At the LDA level, GaAlPt (#216) (remark: doubtful: it includes the strain energy of another functional's geometry) shows a mixing enthalpy with respect to Fm-3m PtGa2 and Fm-3m PtAl2 of -11.08 meV per atom.